{"formula": "GaLuO3", "sg": "P63/mmc", "experiment": "GaLuO3 (phase not stated): density 8.8 g/cm³", "xc": "DFT-PBEsol", "calculated density [g/cm^3]": 7.564, "avg. NN distance r_NN [Å]": 2.102, "lattice parameter a [Å]": 3.448, "unit cell dimension c [Å]": 12.48, "mean bond length between the Ga site and its 6 nearest neighbours [Å]": 2.177}